Formula & Space group & System & Theory & Remark & Result \\
\hline
WMoN2 (tungsten molybdenum nitride) & Pmm2, No. 25 & +1.5% uniaxial strain parallel to [010] & PBEsol & - & average DOS within approximately ±0.2 eV of the Fermi level 0.516 states/eV per atom; average v_F 5.474 10⁵ m/s; strain energy 4.215 meV/atom; applied uniaxial stress (σ > 0 for tension) 9.426 GPa \\
LiIrGa2 & Fm-3m & -3% biaxial strain in the (001) plane & BLYP & - & average DOS within approximately ±0.2 eV of the Fermi level 0.434 states/eV per atom; average v_F 7.069 10⁵ m/s; average of the two in-plane principal stresses (tension taken as positive) -1.010 GPa \\
Pt2LiZn & P4/mmm & - & r2SCAN & - & average DOS within approximately ±0.2 eV of the Fermi level 0.231 states/eV per atom; average v_F 8.575 10⁵ m/s \\
CrHfCN & P3m1, No. 156 & - & LDA & - & average DOS within approximately ±0.2 eV of the Fermi level 0.409 states/eV per atom; average v_F 3.099 10⁵ m/s \\
zirconium nitride & P63/mmc, No. 194 & -3% uniaxial strain parallel to [1-100] & r2SCAN & - & average DOS within approximately ±0.2 eV of the Fermi level 0.271 states/eV per atom; strain energy 15.87 meV/atom; applied uniaxial stress (σ > 0 for tension) -13.87 GPa \\
TaWMoP3 (tantalum tungsten molybdenum phosphide) & Cm, No. 8 & - & PBE & - & average DOS within approximately ±0.2 eV of the Fermi level 0.504 states/eV per atom \\
PtNiSi2 & Pmn21 & - & LAK & - & average DOS within approximately ±0.2 eV of the Fermi level 0.247 states/eV per atom \\
Fe-Co compound FeCo2 & P-6m2, No. 187 & - & PBEsol & doubtful: the run may have ended in a false, metastable or unconverged electronic or spin state & average DOS within approximately ±0.2 eV of the Fermi level 1.509 states/eV per atom; spin polarization near E_F 15.09 %; maximum site-projected spin moment 1.645 Bohr magnetons \\
ZrMoN2 (zirconium molybdenum nitride) & P-6m2, No. 187 & - & PBEsol & - & average DOS within approximately ±0.2 eV of the Fermi level 0.532 states/eV per atom; average v_F 2.584 10⁵ m/s \\
Ba-Zr-Au-Al compound BaZrAu4Al4 & P4mm, No. 99 & - & r2SCAN & - & average DOS within approximately ±0.2 eV of the Fermi level 0.472 states/eV per atom \\
WMo & P2/m & +3% biaxial strain in the (001) plane & r2SCAN & - & average DOS within approximately ±0.2 eV of the Fermi level 0.493 states/eV per atom \\
C15 W2Hf & - & - & PBEsol & - & average DOS within approximately ±0.2 eV of the Fermi level 0.443 states/eV per atom \\
gallium-I & - & biaxial ε_∥ = -1%, (100) plane & PBEsol & - & average DOS within approximately ±0.2 eV of the Fermi level 0.231 states/eV per atom; average v_F 7.913 10⁵ m/s \\
TiRh & P4/mmm & +1.2% biaxial strain in the (001) plane & PBE & - & average DOS within approximately ±0.2 eV of the Fermi level 1.273 states/eV per atom; average v_F 3.469 10⁵ m/s; average of the two in-plane principal stresses (tension taken as positive) 1.602 GPa \\
Sr2TiTaO6 (strontium titanium tantalum oxide) & P4/mmm, No. 123 & biaxial ε_∥ = +1.5%, (001) plane & PBEsol & - & average DOS within approximately ±0.2 eV of the Fermi level 0.210 states/eV per atom; strain energy 6.787 meV/atom; average of the two in-plane principal stresses (tension taken as positive) 5.952 GPa \\
Mn2RuCoGe2 & P-6m2 & - & optB88-vdW & - & average DOS within approximately ±0.2 eV of the Fermi level 0.712 states/eV per atom; spin polarization near E_F 5.68 %; maximum site-projected spin moment 2.507 Bohr magnetons \\
LiSb & P4/mmm & - & vdW-DF & - & average DOS within approximately ±0.2 eV of the Fermi level 0.347 states/eV per atom; average v_F 11.95 10⁵ m/s; G_VRH 11.12 GPa; Hill-averaged Young's modulus 30.30 GPa; second-order elastic constant C11 95.64 GPa; second-order elastic constant C12 7.44 GPa \\
RuTiSrBaO6 & P4mm, No. 99 & -2.25% biaxial strain in (110), no Poisson relaxation & vdW-DF2 & - & average DOS within approximately ±0.2 eV of the Fermi level 0.374 states/eV per atom \\
WReS4 (tungsten rhenium sulfide) & - & freestanding sheet, uniaxial Δa/a_0 = +2% at fixed transverse dimensions, with a the shortest lattice vector & r2SCAN & - & average DOS within approximately ±0.2 eV of the Fermi level 0.425 states/eV per atom; strain energy 0.870 meV/atom; in-plane uniaxial stress (+ tensile, − compressive) 1.248 N/m \\
NbTa2Si6 (niobium tantalum silicide) & C222, No. 21 & using the NbV2Si6 cell parameters & PBE & - & average DOS within approximately ±0.2 eV of the Fermi level 0.358 states/eV per atom \\
Ni-Hg compound NiHg4 & Im-3m, No. 229 & - & AM05 & doubtful & average DOS within approximately ±0.2 eV of the Fermi level 0.241 states/eV per atom \\
Ta3Nb2C5 (tantalum niobium carbide) & C2/m, No. 12 & +2.4% biaxial strain in (010), no Poisson relaxation & AM05 & - & average DOS within approximately ±0.2 eV of the Fermi level 0.349 states/eV per atom \\
LuNbSe4 & - & sheet & PBEsol & - & average DOS within approximately ±0.2 eV of the Fermi level 0.153 states/eV per atom \\
PbSiC2 & Pmm2, No. 25 & under 2 GPa & LDA & - & average DOS within approximately ±0.2 eV of the Fermi level 0.314 states/eV per atom; average v_F 7.941 10⁵ m/s \\